r2SCAN meta-GGA run on hexagonal Al3BC3 (P6_3cm, hexagonal), temperature: 300 K finished: 50% thermal conductivity accumulation frequency at 100 nm grain size = 165 cm⁻¹, 90% thermal conductivity accumulation frequency at 100 nm grain size = 324 cm⁻¹
r2SCAN meta-GGA run on Ba2Mn2As2O (C2/m), at 300 K finished: 50% thermal conductivity accumulation frequency at 100 nm grain size = 58 cm⁻¹, 90% thermal conductivity accumulation frequency at 100 nm grain size = 119 cm⁻¹
r2SCAN meta-GGA run on trigonal Gd2O2Se (P-3m1, trigonal), temperature: 600 K finished: 50% thermal conductivity accumulation frequency at 100 nm grain size = 86 cm⁻¹, 90% thermal conductivity accumulation frequency at 100 nm grain size = 143 cm⁻¹
r2SCAN meta-GGA run on defect chalcopyrite Al2HgS4, temperature: 300 K finished: 50% thermal conductivity accumulation frequency at 100 nm grain size = 87 cm⁻¹, 90% thermal conductivity accumulation frequency at 100 nm grain size = 161 cm⁻¹
r2SCAN meta-GGA run on monoclinic Ba2Cu2O10PtSrY2 (C2/m, monoclinic), temperature: 600 K finished: 50% thermal conductivity accumulation frequency at 100 nm grain size = 72 cm⁻¹, 90% thermal conductivity accumulation frequency at 100 nm grain size = 353 cm⁻¹
r2SCAN+U run on monoclinic FeO4P, temperature: 300 K finished: 50% thermal conductivity accumulation frequency at 100 nm grain size = 59 cm⁻¹, 90% thermal conductivity accumulation frequency at 100 nm grain size = 215 cm⁻¹
r2SCAN meta-GGA run on rhombohedral La2MgO6Ru (R-3, rhombohedral), temperature: 300 K finished: 50% thermal conductivity accumulation frequency at 100 nm grain size = 83 cm⁻¹, 90% thermal conductivity accumulation frequency at 100 nm grain size = 476 cm⁻¹
r2SCAN+U run on rhombohedral IrNi2O6Zn (R3, rhombohedral), temperature: 300 K finished: 50% thermal conductivity accumulation frequency at 100 nm grain size = 77 cm⁻¹, 90% thermal conductivity accumulation frequency at 100 nm grain size = 160 cm⁻¹